* ordered Ta0.5Nb0.5Ru3 (P4/mmm): PBEsol (remark: without LO-TO splitting) ω_max(Γ) 219 1/cm
* ordered GaP0.8As0.2 (R3m): GFN1-xTB (tight binding) mean atomic volume 23 Å³/atom
* TiSiC2 (P3m1), +2% biaxial strain in the (0001) plane, other dimensions held: PBE (remark: doubtful) low-frequency dielectric constant 23
* GaBPAs (R3m): LDA (remark: doubtful: the gap is so narrow that the bands may be crossed or inverted) calculated band-gap energy 0.0 eV